Calculated properties

We ran RPBE on titanium iron antimonide (TiFeSb) [F-43m] (compare: mixture) and found that its volume in RPBE is 18.19 Å³ per atom, its formation energy in RPBE is -0.334 eV per atom and its largest moment on an atom in RPBE is 1.43 μB.
We ran RPBE on molybdenum rhenium boride (MoRe2B) [Cmcm] (compare: mixture) and found that its volume in RPBE is 12.86 Å³ per atom and its formation energy in RPBE is -0.258 eV per atom.
When strontium platinum tin oxide (Sr7PtSn8O24) [P4mm] (compare: mixture) is calculated with RPBE, the volume in RPBE is 14.30 Å³ per atom and the formation energy in RPBE is -1.832 eV per atom.
We ran RPBE on copper niobium selenide (CuNbSe2) [Pnnm] (compare: mixture) and found that its volume in RPBE is 19.60 Å³ per atom and its formation energy in RPBE is -0.530 eV per atom.
We ran RPBE on K3Au intermetallic [Cmcm] (compare: mixture) and found that its volume in RPBE is 53.70 Å³ per atom and its formation energy in RPBE is -0.205 eV per atom.
We ran RPBE on Mo5OsSi12 [C2/m] (compare: mixture) and found that its volume in RPBE is 13.68 Å³ per atom and its formation energy in RPBE is -0.397 eV per atom.
We ran RPBE on BaCoGeO [P4/nmm] (compare: mixture) and found that its volume in RPBE is 18.48 Å³ per atom, its formation energy in RPBE is -1.199 eV per atom and its largest moment on an atom in RPBE is 0.00 μB.
We ran RPBE on calcium magnesium platinum oxide (Ca18Mg5PtO24) [P-1] (compare: mixture) and found that its volume in RPBE is 13.67 Å³ per atom and its formation energy in RPBE is -2.514 eV per atom.